Computed values

1. Ge-I, H_i, at the measured lattice, charge 0, spin 1/2, about D3d symmetry, nucleus: Ge with 4 Ge at 2.43 to 2.45 Å, 5.92 Å from the atom with the most spin, mean of 6 alike: PBEsol on HSE06 geometries (remark: this charge is never the stable one; probably depends on the cell's size; the isotropic part lacks core polarization) isotropic ⁷³Ge hyperfine coupling a -13.5 MHz, axial ⁷³Ge hyperfine coupling b (A∥ = a + 2b) -0.13 MHz
2. argutite (GeO2), Hg_Ge, charge 0, spin 1, about D2h symmetry, nucleus: Ge with 6 O at 1.84 to 1.91 Å, 3.49 Å from the atom with the most spin, mean of 4 alike: DD-PBE0 on HSE06 geometries (remark: the isotropic part lacks core polarization) isotropic ⁷³Ge hyperfine coupling a 1.28 MHz, axial ⁷³Ge hyperfine coupling b (A∥ = a + 2b) -0.18 MHz